First-principles data

compound & symmetry & case & functional & remark & surface formation energy [J/m²] \\
\hline
Ga₂AlB₂As₅ (010) & Cm, No. 8 & 5.6 Å thick film & MACE-MPA-0 (machine-learned potential) & - & 0.46 \\
ordered Sc₀.₂₅In₀.₅Ga₀.₂₅N (010) & C2/m, No. 12 & 8.0 Å thick film & LDA (VWN) & doubtful: it includes the strain energy of another functional's geometry & 2.17 \\
MoPt₃Ni₃ (0001) & P6₃/m, No. 176 & 10.7 Å thick film & HSE & doubtful: it includes the strain energy of another functional's geometry & 1.93 \\
MgBeSe₂ (010) & Cm, No. 8 & 9.6 Å thick film & HISS & doubtful: it includes the strain energy of another functional's geometry & 0.44 \\
TiNi₂ (101̄0) & P6₃/mmc, No. 194 & 12.2 Å thick film & MEAM (force field) & - & 2.73 \\
TiCoP (010) & Pnma, No. 62 & 3.5 Å thick film & HSE & doubtful: it includes the strain energy of another functional's geometry & 2.72 \\
L12 Pt₃Al (311) & - & 4.7 Å thick film & MACE-MPA-0 (machine-learned potential) & - & 1.78 \\
CaZn₂Si₂ (100) & I4/mmm, No. 139 & 6.3 Å thick film & r²SCAN+D3(BJ)-ATM & - & 1.15 \\
CoPdNi₂ (110) & P4/mmm, No. 123 & 5.4 Å thick film & EAM (force field) & - & 1.76 \\
Ni₆BSn₂ (111) & Fm3̄m, No. 225 & 13.0 Å thick film & r²SCAN+rVV10 & - & 1.65 \\
Ti8Ta6Al & R-3 & (0001) surface, 11.2 Å film & EAM (force field) & - & 1.34 \\
PtAu₅Cu₆ (001) & Immm, No. 71 & 17.7 Å thick film & r²SCAN+SOC & doubtful: it includes the strain energy of another functional's geometry & 1.41 \\
ordered IrIn₀.₅Ga₀.₅ (110) & P4/mmm, No. 123 & 12.6 Å thick film & HSE & doubtful: it includes the strain energy of another functional's geometry & 1.79 \\
indium(I) selenide (In₂Se) & P6₃/mmc, No. 194 & (0001) face, 16.9 Å thick film & r²SCAN-L & doubtful: it includes the strain energy of another functional's geometry & 0.14 \\
Co3Cu2Al8 & Cmmm & (110) surface, 19.6 Å film & DFT-LDA & doubtful: it includes the strain energy of another functional's geometry & 1.59 \\
IrCo (112̄0) & P6̄m2, No. 187 & 6.6 Å thick film & HSE & doubtful: it includes the strain energy of another functional's geometry & 2.00 \\
TaV₂Mn₃ (110) & P4/mmm, No. 123 & 8.2 Å thick film & r²SCAN & doubtful & 2.33 \\
Au₄Cu₅Zn (010) & C2/m, No. 12 & 7.7 Å thick film & BLYP & doubtful: it includes the strain energy of another functional's geometry & 0.86 \\
ordered Ga₀.₆Al₀.₄P₀.₆Sb₀.₄ (112̄0) & R3m, No. 160 & 6.1 Å thick film & HSE & doubtful: it includes the strain energy of another functional's geometry & 0.66 \\
KGa & Pnma & (001) surface, 12.7 Å film & GGA-PBEsol & - & 0.32 \\
ZrGe₂O₆ (101̄1) & P3̄1m, No. 162 & 12.4 Å thick film & r²SCAN+rVV10 & - & 1.48 \\
LiCaBi & Pnma & (100) surface, 11.5 Å film & PET-OMAD-S (machine-learned potential) & doubtful: the cell isn't fully relaxed & 0.86 \\
Pb₃SnSe₄ (110) & P4/mmm, No. 123 & 15.1 Å thick film & SCAN & doubtful: it includes the strain energy of another functional's geometry & 0.17 \\
KScSeTe (112̄0) & R3m, No. 160 & 4.1 Å thick film & GGA-PBEsol & - & 0.32 \\
Ba3Pd2Ga2 & Immm & (100) surface, 10.9 Å film & WC & doubtful: it includes the strain energy of another functional's geometry & 0.78 \\
TaNb2Mn3 & P4/mmm & (110) surface, 6.4 Å film & AM05 & doubtful: it includes the strain energy of another functional's geometry & 3.29 \\
WCo₃Al₂ (110) & P4/mmm, No. 123 & 3.9 Å thick film & EAM (force field) & - & 1.81 \\
TiNbVSn & F-43m & (110) surface, 9.1 Å film & GGA-PBEsol & - & 1.92 \\
CoPd₂ (001) & I4/mmm, No. 139 & 16.6 Å thick film & SOGGA & doubtful: it includes the strain energy of another functional's geometry & 1.91 \\
NbWMn4 & P-3m1 & (10-10) surface, 12.2 Å film & HSE & doubtful: it includes the strain energy of another functional's geometry & 3.37 \\
Ta2Ni5 & Ibam & (010) surface, 10.9 Å film & MS0 & doubtful: it includes the strain energy of another functional's geometry & 2.61 \\
VMn2As & Fm-3m & (110) surface, 8.0 Å film & PET-OMat-S (machine-learned potential) & - & 1.72 \\